compound	symmetry	system	theory	nearest-neighbour distance d_NN of Se (neighbour: B), charge +1 [angstrom]	Se dopant offset from the lattice site at q = +1 [angstrom]	nearest-neighbour distance d_NN of Se (neighbour: B), charge 0 [angstrom]	Se dopant offset from the lattice site at q = 0 [angstrom]	nearest-neighbour distance d_NN of Se (neighbour: B), charge -1 [angstrom]	Se dopant offset from the lattice site at q = -1 [angstrom]
h-BN	P63/mmc	Se on N's site	r²SCAN+rVV10	1.92	1.00	1.95	1.16	2.02	1.30